DFT results

tetragonal Al1 Cd1 Zr2 in No. 123 by r2SCAN => bulk modulus 98 GPa
hexagonal Li1 Nb1 S2 in No. 187 by PBEsol => bulk modulus 88 GPa
triclinic Ir12 Ni1 Pt1 in No. 2 by PET-OMat-S (machine-learned potential) => bulk modulus 316 GPa
cubic Hg3 Pb1 Te4 in No. 215 by BEEF-vdW => bulk modulus 26 GPa
rhombohedral Li2 Lu2 Pb1 Pd2 Si1 in No. 160 by PET-OMat-S (machine-learned potential) => bulk modulus 86 GPa
CaLa2O4 in Fd-3m by MACE-MPA-0 (machine-learned potential) => bulk modulus 85 GPa
hexagonal Ge4 Hf1 Ni6 in No. 187 by r2SCAN => bulk modulus 181 GPa
tetragonal Ag1 F1 Ra1 S1 in No. 129 by PBEsol => bulk modulus 59 GPa
hexagonal Na1 Nb1 Te2 in No. 187 by MACE-MPA-0 (machine-learned potential) => bulk modulus 45 GPa
hexagonal Au3 V1 in No. 194 by r2SCAN (remark: not the ground state) => bulk modulus 140 GPa
tetragonal Pd3 Sb4 Sr2 Zr1 in No. 115 by PBEsol => bulk modulus 83 GPa
Co5PtAl6 in Cmmm by PET-OMat-S (machine-learned potential) => bulk modulus 170 GPa
Cu2In3Au2 in C2/m by PET-MAD-S 1.6 (machine-learned potential) => bulk modulus 86 GPa
tetragonal Co1 Fe1 Mn1 Ni1 in No. 119 by MEAM (force field) => bulk modulus 186 GPa
trigonal F6 Pt1 Tl2 in No. 164 by r2SCAN => bulk modulus 35 GPa
tetragonal Mn2 Nb5 in No. 139 by SevenNet-0 (machine-learned potential) => bulk modulus 184 GPa
tetragonal Au4 Ni3 in No. 139 by EAM (force field) => bulk modulus 147 GPa
trigonal Hf1 O6 Sn2 in No. 162 by r2SCAN => bulk modulus 210 GPa
orthorhombic Ta1 Ti1 in No. 59 by PET-OMat-S (machine-learned potential) => bulk modulus 137 GPa
rhombohedral As1 Bi1 Zr2 in No. 166 by PBEsol => bulk modulus 104 GPa
Fr3HBr2 in P-3m1 by r2SCAN => bulk modulus 10 GPa
tetragonal Si1 Ta1 Ti1 in No. 129 by MACE-MPA-0 (machine-learned potential) (remark: doubtful: the cell is unstable against strain in DFT) => bulk modulus 163 GPa
orthorhombic B1 P1 Ru2 Sc1 in No. 63, on the lattice of YRu2BP by MACE-MPA-0 (machine-learned potential) => bulk modulus 145 GPa
Cr8N in P42/mnm by PBEsol => bulk modulus 283 GPa
BaMoS3 in Pm-3m by PET-MAD-S 1.6 (machine-learned potential) => bulk modulus 94 GPa
trigonal As3 Ga8 P4 Sb1 in No. 156 by MACE-MPA-0 (machine-learned potential) => bulk modulus 70 GPa
tetragonal Sc8 Si1 in No. 139, on the lattice of Hf8Si by r2SCAN => bulk modulus 81 GPa
Pd5Ni7 in Cmmm by EAM (force field) => bulk modulus 155 GPa
tetragonal Ag1 Co6 Ni1 in No. 123 by MACE-MPA-0 (machine-learned potential) => bulk modulus 177 GPa
hcp Cu by GFN1-xTB (tight binding) => bulk modulus 73 GPa [lab value: Cu (Fm-3m): bulk modulus = 137 GPa (300 K)]
monoclinic P1 S5 W1 in No. 15 by PET-MAD-S 1.6 (machine-learned potential) => bulk modulus 49 GPa
Co6CuAu in P2/m by PET-OMat-S (machine-learned potential) => bulk modulus 176 GPa